DFT results

K4Na4SOSe2 (I4mm) was studied in AM05, where its mean electron effective mass equals 0.28 electron masses.
CaIn2O4 (P2_1/m) was studied in LMBJ, where its mean electron effective mass equals 0.47 electron masses.
BaSr2CaS4 (Cmmm) was studied in PBEsol (remark: doubtful), where its mean electron effective mass equals 0.42 electron masses.
Y2TaNbO8 (C2) was studied in PBEsol (remark: doubtful: two programs disagree under PBEsol), where its mean electron effective mass equals 2.38 electron masses.
CaCu2SiTe4 (I-42m) was studied in r2SCAN, where its mean electron effective mass equals 0.58 electron masses.
MgGeN2 (P6_3/mmc) was studied in HSE06, where its mean electron effective mass equals 0.22 electron masses.
K2PtS2 (Immm) was studied in mBJ, where its mean electron effective mass equals 0.86 electron masses.
Within HSE06, Ba4Pb2BiAsSb2 (Pm) is found to have a mean electron effective mass of 0.22 electron masses.
RbTaN2 (R-3m) was studied in rSCAN, where its mean electron effective mass equals 0.47 electron masses.
Within optB88-vdW, Sr2CaF6 (Immm) is found to have a mean electron effective mass of 0.52 electron masses.
LaFI2 (P63/mmc) was studied in rVV10, where its mean electron effective mass equals 1.60 electron masses.
CuAlSTe (I2_12_12_1) was studied in r2SCAN, where its mean electron effective mass equals 0.24 electron masses.
BaPbSSe (R3m) was studied in WC, where its mean electron effective mass equals 0.24 electron masses.
Within HSE06, Ga4AlP2Bi2Sb (Cm) is found to have a mean electron effective mass of 0.03 electron masses.
Ra2YPO6 (Fm-3m) was studied in LDA (remark: doubtful), where its mean electron effective mass equals 1.23 electron masses.
Within TM, CsRhTe2 (R-3m) is found to have a mean electron effective mass of 0.21 electron masses.
Within HSE06, Sr3Cu2Mg2P4 (P-3m1) is found to have a mean electron effective mass of 0.67 electron masses.
HfZrPt2S8 (C2/m) was studied in HSE06+D3(BJ) (remark: doubtful), where its mean electron effective mass equals 0.52 electron masses.
SrMg5Sb4 (P-3m1) was studied in rMS-RPBEl, where its mean electron effective mass equals 0.30 electron masses.
CsRb2ScP2O8 (P-3m1) was studied in PBEsol, where its mean electron effective mass equals 1.21 electron masses.
Within vdW-DF-cx, Au3TlTiS4 (P-43m) is found to have a mean electron effective mass of 0.36 electron masses.
TlTaF6 (R-3m) was studied in PBEsol (remark: doubtful: two programs disagree under PBEsol), where its mean electron effective mass equals 1.75 electron masses.
KLi2VSe4 (I-42m) was studied in PBEsol, where its mean electron effective mass equals 0.94 electron masses.
AlGa2PSb2 (I-4m2) was studied in HLE17, where its mean electron effective mass equals 0.06 electron masses.
LuLaN2 (R-3m) was studied in MS0, where its mean electron effective mass equals 0.19 electron masses.
Within vdW-DF, Mg2FeH6 (Fm-3m) is found to have a mean electron effective mass of 0.91 electron masses.
NaICl2 (R-3m) was studied in PBEsol, where its mean electron effective mass equals 0.85 electron masses.
CsMg4Sb3 (P4/mmm) was studied in r2SCAN, where its mean electron effective mass equals 0.36 electron masses.
CaCd2ZnSe4 (R3m) was studied in WC, where its mean electron effective mass equals 0.10 electron masses.
MgPb2SnS4 (C2/m) was studied in PBEsol (remark: doubtful: the gap is so narrow that the bands may be inverted), where its mean electron effective mass equals 0.25 electron masses.
YIn2AlN4 (I-4) was studied in PBEsol, where its mean electron effective mass equals 0.26 electron masses.
Within LDA, CdSb2 (P4_32_12) is found to have a mean electron effective mass of 0.09 electron masses.